DFT results

Crystal & Symmetry & Case & Method & Remark & Result \\
\hline
Ti$_{2}$CN & P4/mmm & neutral Ti vacancy (V$_{\mathrm{Ti}}$) (next to 2 C and 4 N), 32-atom cell, from the pure elements & LDA & doubtful: it includes the strain energy of another functional's geometry & defect formation energy 6.08 eV \\
InSb$_{3}$Te$_{6}$ & Cm & two-dimensional crystal, 2 layers & PBE+D3(BJ) & - & mean distance to the nearest neighbour 2.992 Å; height between the outermost atoms 17.31 Å; mean spacing of the layers 9.965 Å \\
CrFeB$_{8}$ & P2/m & - & PBE & - & energy of formation -0.24 eV/atom \\
CrMoCN & P3m1 & (11$\bar{2}$0) surface plane, 7.0 Å film & PBE & doubtful & density of states within about 0.2 eV of the Fermi level 0.554 states/eV per atom \\